formula & space group & system & theory & IP [eV] \\
\hline
rhombohedral In$_4$GaAs$_4$Sb(11$\bar{2}$0) surface & R3m & film 6.5 angstroms in thickness & DFT-PBEsol & 4.8 \\